ZrReS4, Nb incorporated on the Re sublattice (Nb_Re) in a sheet, 1/6 substitution / HSE / EA: 5.8 eV
ScNiSi (space group Imma) / HSE / electronic density of states near the Fermi level (within about 0.4 eV): 0.485 states/eV per atom
Ba2Al3 (space group P-1), Hg substituting for Al (site 1 of 2), 1 in 18 / PET-OMat-S (machine-learned potential) / substitution energy: -0.3 eV
ZrTiNi2Ge4 (space group P4mm, #99), As incorporated on the Ge sublattice (As_Ge) (site 1 of 3), 1/16 substitution / r²SCAN / substitution energy: -0.4 eV
Sr2BiSbO4BrCl (space group Pm, #6) / HSE03 / calculated band gap: 4.3 eV
Ni3Cu (space group P4/mmm), (110) surface, 5.2 Å film / vdW-DF-cx (remark: doubtful: it includes the strain energy of another functional's geometry) / E_surf: 2.8 J m⁻²
CaZnAsCl (space group R-3m, #166), two-dimensional crystal, N = 2 layers / r²SCAN+D3(BJ) / reciprocal of the direction-averaged inverse hole effective mass: 0.233 m₀
YSc2In3Se6 (space group C2/m), Pb substituting for In (site 1 of 2), 1 in 9 / WC / total spin magnetic moment of the cell: 0.924 μ_B / largest atomic spin magnetic moment: 0.343 μ_B
LaAgPb, (11-20) slab, thickness ~7 Å, Cu replacing the outermost Ag atoms / GGA-PBEsol / electron work function: 3.7 eV
Co2NiGa (space group P4/mmm, #123) / GGA-PBEsol / electronic density of states near the Fermi level (within about 0.4 eV): 1.235 states/eV per atom / degree of spin polarisation around E_F: -66.37 % / largest atomic spin magnetic moment: 1.365 μ_B / MAE (positive for easy axis): 0.006 meV per atom / E_MCA/V (easy axis positive): 0.088 MJ/m³ / orbital moment m_orb of the most strongly magnetic element: 0.078 μ_B
KNaHgTe2 (space group I-4m2), Rb substituting for K, 1 in 9 / DD-RSH-CAM / calculated largest E_g near the Fermi energy: 1.215 eV / calculated electronic gap between occupied and empty levels: 1.215 eV
W2Mo2GeSi7 (space group P4mm, #99) / r²SCAN / a-axis lattice constant: 3.222 Å / unit-cell parameter c: 15.71 Å